Calculated properties

compound	space group	system	lab value	method	remark	result
rhombohedral LaNiO3	-	Ti_Ni defect, 1 in 8	-	PBEsol	-	density of states within about 0.4 eV of the Fermi energy 0.307 states/eV per atom; spin polarisation near the Fermi level -2.08 %; total spin magnetic moment of the cell 2.303 μ_B; largest on-site spin moment 0.430 μ_B
Hf2Sn2S5Se3	Pm	Sb_S defect (site 2 of 5), 1 in 10	-	HLE16	doubtful: the moment doesn't fit the electron count, so bands are partly filled on this k-mesh	total spin magnetic moment of the cell 0.553 μ_B; largest on-site spin moment 0.182 μ_B
In	P6_3/m	(10-10) facet, 10.1 Å film	In (I4/mmm): mean surface energy = 0.63 J/m² (generally measured just below melting point)	HSE06	doubtful: it includes the strain energy of another functional's geometry	E_surf 0.29 J m-2
TaTiP2	Pc	-	-	vdW-DF-C09	doubtful: it includes the strain energy of another functional's geometry	mixing energy relative to TiP and TaP in the I41md structure -1.222 meV/atom
PdPtSb2	P-3m1	(10-10) facet, 7.1 Å film	-	r2SCAN	-	density of states within about 0.2 eV of the Fermi energy 0.661 states/eV per atom
BaPd2InGe	P4/nmm	-	-	PBEsol	-	average volume per atom 21.9 Å³/atom
VSe5	-	Nb substituting for V in a sheet, 1 in 6	-	HSE06	doubtful: this k-mesh is coarse for a metal	WF 4.46 eV
CeSnBi2	C2/m	-	-	r2SCAN	-	computed Eg 0.00 eV
Ta2PdS6	C2/m	N_S defect (site 2 of 3), 1 in 18	-	rev-vdW-DF2	-	density of states within about 0.4 eV of the Fermi energy 0.196 states/eV per atom
HfTi2NbN4	P4mm	V_Ti^0 defect (site 1 of 2), 32-atom cell	-	PBEsol	-	density of states within about 0.4 eV of the Fermi energy 0.386 states/eV per atom
LaFeO3	R-3c	(11-20) facet, 5.4 Å film	-	HSE06	-	largest on-site spin moment 3.961 μ_B
Ni2H	P-3m1	(10-11) facet, 9.6 Å film	-	r2SCAN	-	WF 4.79 eV
A15 Mo3Pt	Pm-3n	Ni substituting for Mo, 1 in 24	-	optPBE-vdW	-	density of states within about 0.4 eV of the Fermi energy 1.007 states/eV per atom
H2MnOCl2	Pnma	N_O defect, 1 in 8	-	HSE06	doubtful: it includes the strain energy of another functional's geometry	substitution energy E_sub 4.00 eV
Y6Al2N	Fm-3m	H_i^0 defect, 36-atom cell	-	LDA	-	density of states within about 0.4 eV of the Fermi energy 0.776 states/eV per atom
CaRh4P3	P4/mmm	Fe substituting for Rh, 1 in 16	-	HSE06	-	substitution energy E_sub 2.04 eV
V2ZnN	R-3m	(11-20) facet, 8.6 Å film	-	LDA	-	WF 4.12 eV
Lu3In3Te5Se	Cm	-	-	HSE06	-	formation energy -1.12 eV per atom
HgZn5Se3Te3	Cm	neutral Se-on-Te antisite (site 2 of 3), 36-atom cell, from the pure elements	-	LAK	doubtful: it includes the strain energy of another functional's geometry	formation energy E_f -0.75 eV
Ti2CrCN2	Immm	(010) facet, 8.3 Å film	-	optB88-vdW	-	WF 3.80 eV
Cd2Zn4SeTe5	P3m1	V_Cd^0 defect (site 2 of 2), 36-atom cell	-	LDA	doubtful	total spin magnetic moment of the cell 0.153 μ_B; largest on-site spin moment 0.032 μ_B
Nb2CrMn	Fm-3m	(110) surface, 10.8 Å film	-	LDA	doubtful: it includes the strain energy of another functional's geometry	E_surf 3.16 J m-2
Sc2ZrGaN	P4/mmm	Zr_i^0 defect, 30-atom cell	-	mBEEF	-	density of states within about 0.4 eV of the Fermi energy 0.512 states/eV per atom
TiPd	P4/mmm	(110) facet, 3.9 Å film	-	PBEsol+DMFT	-	largest long-lived d-shell local moment in the paramagnetic state 0.722 μ_B; highest instantaneous on-site magnetic moment of the d electrons 1.777 μ_B; quasiparticle mass enhancement 1.691
Al2BiSbO8	Cmmm	Ga substituting for Al, 1 in 4	-	LDA	-	computed largest energy gap near the Fermi level 0.931 eV; computed E_gap (HOMO-LUMO) 0.096 eV
NbO	Pm-3m	Rh_Nb defect, 8.33% Rh	-	r2SCAN-L	-	density of states within about 0.4 eV of the Fermi energy 0.405 states/eV per atom; spin polarisation near the Fermi level 0.58 %; total spin magnetic moment of the cell 1.103 μ_B; largest on-site spin moment 0.914 μ_B
HgZn4S4Se	Imm2	(100) facet, 7.8 Å film	-	PBEsol	-	E_surf 0.41 J m-2
ScBi2SbSe6	Cm	2D form, 1 layer	-	r2SCAN	-	effective mass of electrons 0.23 m0
Hf2ZrNbN4	P-6m2	Pb substituting for Zr, 1 in 4	-	r2SCAN	-	density of states within about 0.4 eV of the Fermi energy 0.333 states/eV per atom
TiPdSi	P-62m	(10-10) surface, 3.7 Å film	-	r2SCAN+SOC	-	density of states within about 0.2 eV of the Fermi energy 1.121 states/eV per atom
Sc2TiRu3Si3	Amm2	-	-	r2SCAN	-	average volume per atom 14.9 Å³/atom
Sc4Hf5ZrCo4	P1	-	-	HSE06	doubtful: it includes the strain energy of another functional's geometry	mixing energy relative to Sc2Zr3Co2 and Sc2Hf3Co2 in the C2/m structure 1.059 meV/atom